| Crystal | Space group | Functional | N(EF) [per eV per atom] |
|---|---|---|---|
| MgRhIr2B | P4/mmm | DFT (r2SCAN) | 0.40 |
| Ca4In2N | I41/amd | DFT (r2SCAN) | 0.28 |
| MgCoSn | Pnma | DFT (r2SCAN) | 0.28 |
| Y2Ga2Ge | C2/m | DFT (r2SCAN) | 0.43 |